| Compound | Space group | System | Theory | Remark | Result |
|---|---|---|---|---|---|
| Al | P6/mmm | - | MACE-MPA-0 (machine-learned potential) | - | frequency of the lowest Γ-point optical mode (negative values denote imaginary frequencies) -66.59 1/cm |
| CaNiZn4 | No. 187 | - | DFT (PBEsol) | - | electrical resistivity at 300 K 16.1 μΩ·cm |
| BaLaZn2Si2 | No. 164 | +1% biaxial strain parallel to (0001) | r2SCAN meta-GGA | - | frequency of the lowest Γ-point optical mode (negative values denote imaginary frequencies) 72.75 1/cm |
| Ca2AsPS6 | R3 | +1% biaxial strain in the (0001) plane, other dimensions held | MACE-MPA-0+D3(BJ) (machine-learned potential) | - | frequency of the lowest Γ-point optical mode (negative values denote imaginary frequencies) 56.28 1/cm |
| V3Mn6Al2Ga | No. 71 | - | r2SCAN meta-GGA | doubtful | mass per unit volume 6.046 g cm⁻³; ⟨dNN⟩ 2.619 Å; lattice parameter along the a axis 4.279 Å; lattice parameter b 6.060 Å; unit-cell parameter c 12.84 Å; avg. distance from Ga to its 8 NNs 2.623 Å |
| Cd6Te5Se | No. 157 | - | DFT (PBEsol) | - | ω_max(Γ) of the simulation cell 175.4 1/cm |
| Sr2HfO4 | No. 55 | -1.5% biaxial strain parallel to (001) | r2SCAN meta-GGA | without LO-TO splitting | highest Γ-point phonon frequency 658 1/cm |
| BaNi3 | R-3m | - | PET-OMat-S (machine-learned potential) | - | E_form 0.00 eV/atom |
| RuCoAl2 | No. 65 | - | r²SCAN+rVV10 | - | average volume per atom 12.3 Å^3/atom |
| Mg2BN2Cl | C2/c | on the lattice of Mg2BN2Br | WC | - | calculated Eg^dir 3.502 eV |
| Fe3NiB2 | No. 42 | - | r2SCAN meta-GGA | - | near-Fermi-level density of states (DOS, window half-width ≈ 0.2 eV) 0.383 states/eV per atom; spin polarization ratio near the Fermi energy -44.52 %; largest local spin magnetic moment μ_spin 2.624 μB |
| Hf2RuRh | No. 225 | - | DFT (PBEsol) | - | electrical resistivity at 300 K 20.5 μΩ·cm |
| YNiLiSi2 | No. 119 | - | HSE06 hybrid DFT | without LO-TO splitting | highest Γ-point phonon frequency 533 1/cm |
| In4PNSb2 | No. 38 | - | DFT (PBEsol) | - | E_form 0.12 eV/atom |
| LaPtZn | No. 187 | - | WC | - | E_form -0.83 eV/atom |
| HfNbCr4 | F-43m | - | MACE-MPA-0 (machine-learned potential) | - | frequency of the lowest Γ-point optical mode (negative values denote imaginary frequencies) 138.8 1/cm |